First-principles data

Task: estimate the DFT-r2SCAN result for cleavage through a sheet of In on Al sites in the (111) plane of Al (No. 225) (indium sheet concentration 3.63/nm², equivalent to 1 in every 4 primitive planar cells, neutral supercell, split at an interlayer distance of 2.30 Å).
Answer: tensile stress across the cleavage plane when rigidly opened by 0.25 Å 8.66 GPa, tensile stress across the cleavage plane when rigidly opened by 0.45 Å 10.5 GPa, tensile stress across the cleavage plane when rigidly opened by 0.65 Å 9.88 GPa, tensile stress across the cleavage plane when rigidly opened by 0.9 Å 8.09 GPa, tensile stress across the cleavage plane when rigidly opened by 1.4 Å 4.84 GPa and tensile stress across the cleavage plane when rigidly opened by 2.2 Å 2.18 GPa

Q: What does DFT-r2SCAN give for cleavage through a sheet of Pb on Cu sites in the (111) plane of Cu (No. 225) (lead sheet concentration 4.52/nm², equivalent to 1 in every 4 primitive planar cells, neutral supercell, split at an interlayer distance of 2.06 Å)?
A: The tensile stress across the cleavage plane when rigidly opened by 0.25 Å is 12.4 GPa, the tensile stress across the cleavage plane when rigidly opened by 0.45 Å is 14.2 GPa, the tensile stress across the cleavage plane when rigidly opened by 0.65 Å is 13.4 GPa, the tensile stress across the cleavage plane when rigidly opened by 0.9 Å is 11.3 GPa, the tensile stress across the cleavage plane when rigidly opened by 1.4 Å is 6.76 GPa and the tensile stress across the cleavage plane when rigidly opened by 2.2 Å is 2.33 GPa.

Q: What does DFT-r2SCAN give for cleavage on the (10-11) plane of Ru (No. 194) (interlayer spacing 1.71 Å at the cleavage plane)?
A: The tensile stress across the cleavage plane when rigidly opened by 1.05 Å is 34.0 GPa, the tensile stress across the cleavage plane when rigidly opened by 1.4 Å is 23.2 GPa, the tensile stress across the cleavage plane when rigidly opened by 1.9 Å is 12.3 GPa, the tensile stress across the cleavage plane when rigidly opened by 2.6 Å is 4.79 GPa and the tensile stress across the cleavage plane when rigidly opened by 3.6 Å is 1.16 GPa.